DFT (r2SCAN) gives a Ga atom (bonded to 4 O; 3.40 Å from the defect) at interstitial H (charge +1; as a hydroxyl; nearest metals Ga at 2.5 Å, Zn at 2.5 Å, Ga at 2.7 Å, Ga at 3.4 Å and In at 3.4 Å) in amorphous InGaZnO4 quenched at 270 K/ps (remark: such values missed their lab check; a learned potential made the glass) a ⁷¹Ga quadrupole coupling constant (C_Q) of -19.7 MHz and a η_Q of 0.31.
r2SCAN+rVV10 gives the band of the rock of SiH2 bonded to Ge and Si (mixed with the rock of SiH3 bonded to Si; one mode per cell) at the reacting site after the step Si2H6(g) → Si2H5* + H* (at two bonded surface atoms (bare Ge and bare Ge)) on Si(110) slab with H atoms on the remaining surface sites (1.3 nm² per periodic cell) (remark: the product may have lower forms; less sure, as it couples to atoms that were held) a harmonic normal-mode frequency of 326 1/cm and a harmonic frequency with H replaced by D of 238 1/cm.
ωB97M-V/C-PCM//B3LYP-D4 gives the aqueous cleavage of the Si-N bond of Si(NH2)3-NH2 (a cluster model of silicon nitride) by HO2⁻ (keeping its O-O bond) (plus 3 explicit H2O, etchant conc. 1 M, proceeding associatively) (remark: this method missed its lab check) a Gibbs free energy of the product complex relative to the separated reactants at 25 °C of -20.8 kJ mol⁻¹.
DFT (r2SCAN) gives interstitial H at the Σ3 (112)[1-10] symmetric tilt grain boundary in CsCl-type RuAl (most stable interstitial site, one solute atom per 0.87 nm²) (remark: not checked against measurements; the host has moments that may be an artifact) a segregation energy, E_seg, with the solute at an interstitial site in bulk RuAl as reference (negative for attraction) of -0.28 eV.
PBEsol + transition-state theory with r2SCAN vibrations predicts that Al3V [I4/mmm, tetragonal] (stoichiometric, D0_22 structure) (remark: the same calculation in r2SCAN missed its lab check on diffusion in compounds; a lower path may exist) has an Arrhenius activation energy of the c-axis mass-transport diffusion coefficient of Al (not the tracer coefficient) at 300 °C of 2.93 eV, a log₁₀ of the c-axis Al diffusivity for net mass transport (not the tracer diffusivity) in cm²/s at 100 °C of -40.2, a log₁₀ of the c-axis Al diffusivity for net mass transport (not the tracer diffusivity) in cm²/s at 300 °C of -26.4 and a log₁₀ of the c-axis Al diffusivity for net mass transport (not the tracer diffusivity) in cm²/s at 400 °C of -22.6.
HSE06 on r2SCAN geometries predicts that InP (F-43m) with O on 6.25% of the P sites (1.2×10²¹ cm⁻³) (periodic array of neutral dopants, at the undoped r2SCAN+rVV10 lattice, no spin-orbit coupling) (remark: not checked against measurements; its carriers are neither clearly free nor bound) has a calculated center of gravity of the in-gap impurity band relative to the valence-band maximum of 1.45 eV, a calculated low-energy edge of the impurity band in the forbidden gap, measured from the VB top of 0.47 eV, a calculated E_max(in-gap impurity band) − E_v of 1.56 eV, a filling factor of the impurity band within the energy gap of 50 %, an O contribution to the impurity band in the band gap of 7 % and a contribution of the atoms neighboring O to the in-gap impurity band of 39 %.
ωB97M(2) with measured sublimation enthalpies predicts that the reaction Mo((CH3)3CN)2(N(CH3)2)2(g) + 6 AlH3(N(CH3)3)(g) → Mo(s) + 6 AlH2(N(CH3)2)(g) + 4 N(CH3)3(g) + 3 C2H6(g) (remark: the same calculation in ωB97M-V missed its lab check) has a ΔH_298K for the reaction of 0.76 eV.
ωB97M-V//ωB97X-D3(BJ) predicts that gaseous Mo(PhEt)2⁺ (cation of: bis(ethylbenzene)molybdenum) has a lowest-energy spin multiplicity of 2.
TASK on r2SCAN geometries predicts that Al-doped 3C-SiC (F-43m, 7.6×10²⁰ cm⁻³, 1.56% of C sites substituted) (neutral dopants in a periodic supercell, undoped r2SCAN lattice parameters, without SOC) (remark: not checked against measurements) has a calculated mean energy of the second-lowest minority-spin impurity band in the gap (above the valence band edge) of 1.56 eV, a calculated bottom of the second-lowest minority-spin impurity band in the gap (above the valence band edge) of 1.42 eV, a calculated top of the second-lowest minority-spin impurity band in the gap (above the valence band edge) of 1.71 eV, a filling of the second-lowest minority-spin impurity band in the gap of 52 %, a share on Al of the second-lowest minority-spin impurity band in the gap of 20 % and a neighbor-atom character around Al of the second-lowest in-gap impurity band in the minority-spin channel of 30 %.
transition-state theory on r2SCAN+rVV10 gives the reaction O-H* + MoCl5 → O-MoCl4* + HCl at a full inhibitor layer of aniline (bound by aniline + OH* → C6H6N* + H2O; 2.3 per nm²), less one molecule per cell, on hydroxylated m-ZrO2(-111) with 4.5 bridging OH/nm² (A = 1.33 nm², P = 10 Pa) (remark: not checked against measurements; its electronic state is in doubt; with estimated vibrations) an Arrhenius activation energy for reaction from the adsorbed state (400 °C) of 0.76 eV, a log10 of the pre-exponential factor for the reaction from the adsorbed state in s⁻¹ at 400 °C of 13.6, a decadic logarithm of the rate coefficient in s⁻¹ for reaction out of the adsorbed state at 400 °C of 7.9, a decadic logarithm of the reverse reaction rate constant, k in s⁻¹, at 400 °C of 6.3 and a log10 of the reaction probability per surface collision at 400 °C of 0.0.
B3LYP-D4/C-PCM gives the second intermediate in the aqueous oxidation of the Ge-Te bond of GeH2(OH)-TeGeH3 (a cluster model of GeTe) by H2O2 (3 further explicit waters, etchant at 1 mol/L, multistep oxidation; at this point: with the bond whole after the oxidant has split) a r(Ge–Te_leaving) of 2.673 angstrom.
r2SCAN with semicore states predicts that an O atom (bonded to 1 In and 2 Ga at 1.85 to 2.15 Å) in amorphous In-Ga-Zn-O (In:Ga:Zn = 1:3:2) (no defects, quench #3) (remark: such values missed their lab check; a learned potential made the glass) has a C_Q(¹⁷O) of 4.47 MHz.
DD-RSH-CAM + a hydrogenic model with r2SCAN's band mass gives Sc on Mg's site in MgZnO2 [Pmc21] (an ordered alloy) (remark: less sure for a partly filled d or f shell; the host's gap may be too wide; this method missed its lab check) a (+/0) charge transition level above the VBM of 5.65 eV and a (+/0) charge transition level below the CBM of 0.08 eV.
RPBE//rev-vdW-DF2 predicts that the reaction acac* → CH3C(CH)O* + CH3CO* on Ir(111) (acac: acetylacetonate) has an activation energy (E_a) relative to the adsorbed reactant state of 0.36 eV.
HSE06 (partly with r2SCAN force constants) + T-matrix and Boltzmann transport gives a substitutional copper impurity at the silicon site in zinc-blende SiC (defect conc. 1E20/cm³, zero charge, 3 unpaired e⁻, temp. 300 K, relaxation-time approx.) (remark: the same calculation in r2SCAN missed its lab check; leaves out scattering by the defect's spin or reorientation; may not be converged in the phonon mesh; from a small supercell, whose images affect the defect strongly) an upper cutoff frequency for 50% of the cumulative phonon thermal conductivity of 2.2 THz and a phonon mean free path (MFP) at which cumulative κ reaches 50% of the total of 2300 nm.
transition-state theory on rev-vdW-DF2//r2SCAN+rVV10 gives the reaction HfCl4 → HfCl3* + Cl* at a full inhibitor layer of aniline (bound by aniline → C6H6N* + ½ H2; 4.3 per nm²) on bare NiAl(110) (0.92 nm² cell, gas at 10 Pa) (remark: not checked against measurements; the inhibitors move aside, over an unknown barrier; the product can fall back, so it assumes a further step that takes 1 s; the top may be a constrained point on the way into the layer; with estimated vibrations) a log10(r_net / s⁻¹) per site at 150 °C, competing reactions neglected of -19.0, a log10(r_net / s⁻¹) per site at 250 °C, competing reactions neglected of -17.7 and a log10(r_net / s⁻¹) per site at 350 °C, competing reactions neglected of -16.9.
ωB97M-V//ωB97X-D3(BJ) gives the gas-phase dissociation SnMe2Cl2⁺ → SnMeCl2⁺ + CH3 (remark: not checked against measurements) a dissociation energy at 0 K of 0.93 eV.
RPBE//rev-vdW-DF2 gives the reaction Ti(N(CH3)2)2(Cp)* → Ti(N(CH3)2)(Cp)* + N(CH3)2* on Si-terminated C54-TiSi2(111) (remark: this method puts whole depositions too far uphill) a ΔE of reaction with adsorbates at infinite separation of -0.73 eV.
r2SCAN with half a core hole gives an O atom (neighbours Ga at 1.86 Å (which has 5 O), Zn at 1.96 Å (4 O), In at 2.08 Å (6 O); 2.16 Å from the defect) at an O vacancy (charge +2; the missing O was bonded to 2 In and 1 Ga; nearest metals In at 2.2 Å, In at 2.5 Å, Ga at 3.0 Å, Ga at 3.1 Å and In at 3.3 Å) in amorphous In-Ga-Zn-O (In:Ga:Zn = 3:1:2) (remark: such values missed their lab check; a learned potential made the glass; includes a lasting rearrangement of the glass) a ΔE_onset (O K-edge XAS, relative to the same atom without the defect) of -0.62 eV and an O K-edge XANES centroid shift (same atom, with defect minus without) of 0.18 eV.
PBEsol at r2SCAN's lattice predicts that a substitutional oxygen impurity at the arsenic site next to hydrogen at an interstitial site in zinc-blende AlAs [F-43m, cubic] (charge 0, Cs symmetry, local vibrational mode: the highest of 10 found about its light atoms, mainly a stretch of Al-H) (remark: further local modes may be missing; rough, as the stretch pulls hard on its neighbours) has a harmonic frequency calculated in the 64-atom host supercell with one k-point of 1594 1/cm.
dielectric-dependent range-separated hybrid r2SCAN gives O_i (intralayer) in free-standing monolayer 2H-MoSe2 (remark: the defect holds the carrier little better than the perfect sheet does; such values missed their lab check) a (0/-) charge transition level above the VBM of 2.33 eV, a (0/-) charge transition level below the CBM of 0.10 eV and a vacuum-referenced (0/-1) charge transition level of -3.65 eV.
B2GP-PLYP-D3(BJ)//ωB97X-D3(BJ) predicts that the dissociative attachment of a free electron to NH2Cl (gas phase, products NH2⁻ and Cl) (remark: not checked against measurements) has a thermodynamic energy threshold E_thr at 0 K of 1.79 eV.
PBE0-D3(BJ) predicts that gaseous [Zr(NCO)4]2 has a shortest Zr-N bond length (center to ligand) of 2.008 angstrom, a r_max(Zr–N), central atom to ligand of 2.260 angstrom, an intrinsic atomic orbital charge on the central Zr of 1.59 e, a QTAIM charge on the central Zr of 2.62 e and a M···M distance (M = central atom) of 3.661 angstrom.
hybrid DFT (HSE06) gives a substitutional silicon impurity at the nitrogen site in ordered In0.125Al0.875N [Cm, monoclinic] (atomically ordered alloy, substitution at the 2a Wyckoff site, 4 neighbouring Al atoms, average site–Al distance 1.94 Å) (remark: a further charge may be stable; not checked against measurements) a maximum stable charge state of 5 e and a lowest stable charge state q of -1 e.
PBE0-D3(BJ)//ωB97X-D3(BJ) gives the ionizing collision of an electron with a free SiF4(NH3) molecule producing SiF3(NH3) + F⁺ + 2e (remark: not checked against measurements) a thermodynamic energy threshold E_thr at 0 K of 24.02 eV.
HSE06-D3(BJ)//r2SCAN+rVV10 gives the reaction Ga (adatom) + In (top layer) → Ga (top layer) + In (adatom) (an adatom's exchange into the top layer) on bare InAs(110) (in-plane supercell area 1.57 nm²) (remark: not checked against measurements) an activation energy of 0.98 eV and a reverse activation energy of 1.30 eV.
scalar-relativistic ωB97M-V gives an isolated pair of neutral I and Cs atoms (lowest electronic state found, relative to the separate atoms) (remark: not checked against measurements) a pair interaction energy at an interatomic distance of 0.8 Å of 818.4 eV, a pair interaction energy at an interatomic distance of 0.9 Å of 531.0 eV, a pair interaction energy at an interatomic distance of 1 Å of 351.1 eV, a pair interaction energy at an interatomic distance of 1.1 Å of 239.4 eV, a pair interaction energy at an interatomic distance of 1.2 Å of 167.8 eV and a pair interaction energy at an interatomic distance of 1.3 Å of 119.9 eV.
PBEsol + Boltzmann transport with a constant mean free path gives RhBi2 [P-1, triclinic] (crystal structure from r²SCAN, cell edges a, b, c in order of increasing length) (remark: the same calculation in r2SCAN missed its lab check; without dispersion, so weakly bound layers or chains may lie too far apart; a component's sign depends on the scattering that is assumed) a 295 K ordinary Hall coeff. (low field, avg. over directions, − for electrons, + for holes) of 8.87 ×10⁻¹⁰ m³/C.
DD-PBE0 on HSE06 geometries gives a substitutional tin impurity at the silicon site next to the oxygen self-interstitial in α-quartz SiO2 [P3221, trigonal] (charge +1, spin 1/2, about C1 symmetry, nucleus: Si with 4 O at 1.61 to 1.62 Å, 3.67 Å from the atom with the most spin) an atomic spin population (Voronoi partitioning) of 0.000 electrons.
DFT (r2SCAN) predicts that O on As's site at the Ga core of the 30° Shockley partial in GaAs [F-43m] (Burgers vector 1/6⟨112⟩, line along ⟨110⟩, glide plane (111), core structure: glide set, with its core atoms paired along the line, one defect per 16.0 Å of line) (remark: this method missed its lab check in Si; includes the potential of a charged line, which depends on the cell) has a defect–dislocation binding energy at E_F = E_V + 0.18 eV, positive for attraction of 0.95 eV and a defect–dislocation binding energy at E_F = E_V + 0.88 eV, positive for attraction of 0.82 eV.
PBE0-D3(BJ)/SMD//B3LYP-D4 predicts that the aqueous cleavage of the Ge-H bond of Ge(GeH3)3-H (a cluster model of germanium) by OH⁻ (3 further explicit waters, etchant at 1 mol/L, an alternative to the lowest path found, direct path with no adduct) (remark: this method missed its lab check; ωB97M-V's barriers for Ge and SiGe are far above those from measured etch rates) has a Gibbs free energy barrier at 25 °C (largest rise from the reactants or any preceding minimum) of 127.8 kJ mol⁻¹.
ωB97X-D3(BJ) predicts that gaseous Co(acac) (name: (acetylacetonato)cobalt) has a ZPVE of 3.080 eV.